gaseous MoMe, name: methylmolybdenum
functional: binary-encounter-Bethe (BEB) theory on G0W0 levels//ωB97X-D3(BJ)
remark: not checked against measurements
total electron impact ionisation cross-section at 50 eV: 10.8 Å²
total electron impact ionisation cross-section at 70 eV: 10.9 Å²
total electron impact ionisation cross-section at 100 eV: 10.3 Å²
total electron impact ionisation cross-section at 200 eV: 7.89 Å²
total electron impact ionisation cross-section at 500 eV: 4.53 Å²
total electron impact ionisation cross-section at 1000 eV: 2.72 Å²

free-standing (001) slab of polar orthorhombic (Pca21) ZrO2 with 6 cation layers, polar axis c, 1×2 cell, with 2 × (OH⁻ added on the positive face and H⁺ added on the negative face), doped with 1 Zn for Zr and 1 O vacancy per 53 Å² cell, dopants in the middle layers
functional: r2SCAN+rVV10
remark: not checked against measurements; the doped film is only metastable
average ECN of Zn: 3.8
mean Zn bond distance: 2.016 Å
mean Zn Bader charge: 1.35 e
shortest Zn–V_O distance: 2.24 Å
average change in bond vectors far from the dopants: 0.10 Å